Calculated properties

Task: estimate the DFT (r2SCAN) result for LiNb₁₀O₁₈ (P2₁/c, no. 14).
Answer: electrons per atom (filled shells, Nb 4d) 3.0, band centre from the Fermi level (filled shells, Nb 4d) -4.70 eV, electrons per atom (filled shells, O 2p) 4.9 and band centre from the Fermi level (filled shells, O 2p) -5.83 eV

Task: estimate the DFT (r2SCAN) result for BaZn (Pm3̄m, no. 221).
Answer: permittivity at 633 nm (ε1) -2.8 and permittivity at 633 nm (ε2) 13

Task: estimate the r²SCAN+rVV10 result for RhSe (Cmcm, no. 63).
Answer: absorption of a small sphere in water (400 to 700 nm) 16 μm²/μm³ and absorption of a small sphere in water (700 to 1350 nm) 11 μm²/μm³

Task: estimate the DFT (r2SCAN) result for Zr₅TiIn₄ (P4/mmm, no. 123).
Answer: mean interband ε2 from 800 to 2500 nm 28

Task: estimate the DFT (r2SCAN) result for Ba₄GaNb₃O₁₂ (Im3̄m, no. 229).
Answer: mean Bader basin volume (Ba) 21.0 Å³, mean Bader basin volume (Ga) 7.4 Å³, mean Bader basin volume (Nb) 9.6 Å³ and mean Bader basin volume (O) 12.5 Å³

Q: What does DFT (r2SCAN) give for Li₂SrP₂O₇ (R32, no. 155)?
A: The energy above hull is 61 meV/atom, the cohesive energy is 5.34 eV/atom and the density is 2.68 g/cm³.

Task: estimate the DFT (r2SCAN) result for Sr₃Ca₃Au₄ (Amm2, no. 38).
Answer: states at Fermi level with spin-orbit coupling 0.66 per eV per atom

Q: What does hybrid DFT (HSE06) give for Rb₃KVCl₆ (R3̄c, no. 167)?
A: The theoretical least direct gap is 4.26 eV.